Computed values

compound, symmetry, case, theory, result, lab value
Hg₂Cd₂MgS₂Te₃, Cm, -, LDA, density 6.341 g/cm^3; mean NN distance 2.596 angstrom; a-axis lattice constant 22.61 angstrom; b-axis lattice constant 4.352 angstrom; length of lattice vector c 6.053 angstrom; cell angle beta (conventional cell) 105.2 degrees, -
TaNb2P3, Fdd2, "Zr substituting for Ta, 16.7% Zr", rev-vdW-DF2, calculated HOMO-LUMO energy gap ΔEHL 0.000 eV, -
MgO, P42/mnm, -, HSE06@PBE, calculated band gap 4.91 eV, "MgO (Fm-3m): band gap = 7.67 eV (ground-state structure, not zinc-blende)"
ReNbSi, P6̄2m, "(101̄0) face, t_film = 17.9 Å", r2SCAN, workfunction 4.50 eV, -